Simulation summary

Q: What does PW91 give for PtTaZnZr (P4mm, No. 99)?
A: The average DOS within approximately ±0.2 eV of the Fermi level is 0.951 states/eV per atom and the mean carrier speed at the Fermi energy is 3.703 10⁵ m/s.

Task: estimate the LDA result for ScTaB4 (Pmmm).
Answer: average DOS within approximately ±0.2 eV of the Fermi level 0.115 states/eV per atom

Q: What does WC give for MoRu4 (P-6m2)?
A: The average DOS within approximately ±0.2 eV of the Fermi level is 0.944 states/eV per atom.

Task: estimate the r²SCAN result for Heusler FeCo2Ge (Fm-3m) (remark: doubtful).
Answer: average DOS within approximately ±0.2 eV of the Fermi level 0.155 states/eV per atom and spin polarisation in the vicinity of the Fermi level 89.73 %

Q: What does PBE give for Ge2Si2Ti3Zr (Pm, No. 6) ((001) plane strained biaxially by -1%)?
A: The average DOS within approximately ±0.2 eV of the Fermi level is 0.392 states/eV per atom.

Q: What does PBEsol+U give for O4TiW (I-4m2, No. 119) ((001) plane strained biaxially by -2%)?
A: The average DOS within approximately ±0.2 eV of the Fermi level is 0.271 states/eV per atom, the ΔE vs. the undeformed cell is 22.30 meV atom⁻¹ and the average in-plane stress (tensile positive) is -16.59 GPa.

Task: estimate the LDA result for Ga2Sn2Sr (Imm2, No. 44).
Answer: average DOS within approximately ±0.2 eV of the Fermi level 0.414 states/eV per atom

Q: What does PBEsol give for Co3Nb2Ru3 (P-4m2, No. 115) (+1% axial strain in the [100] direction)?
A: The average DOS within approximately ±0.2 eV of the Fermi level is 1.066 states/eV per atom, the ΔE vs. the undeformed cell is 0.663 meV atom⁻¹ and the axial stress under uniaxial loading (tensile positive) is 2.007 GPa.